First-principles data

CO2 adsorbed on Rh(111) precovered with 11.9 F per nm², 1.01 nm² cell by rev-vdW-DF2 => minimum adsorbate–surface O–Rh distance 2.18 angstrom, longest intra-adsorbate O-C bond length 1.19 angstrom